First-principles data

optB86b-vdW on r2SCAN geometries gives migration of the palladium interstitial in niobium metal (Nb) in Im-3m (remark: the same calculation in r2SCAN missed its lab check) a highest saddle-point energy relative to the substitutional solute of 3.73 eV.